Computed values

optB88-vdW on rev-vdW-DF2 geometries gives an ordered monolayer of the alcohol C12H26O (R-OH → RO* + ½ H2, R = dodecyl) on adsorbate-free Cu(111) surface (areal density 3.64 nm⁻², 1-molecule supercell) (remark: this kind of calculation missed its lab check; such changes were mostly too negative; noisy by about 0.05 eV) a work function shift relative to the uncoated surface of -1.47 eV.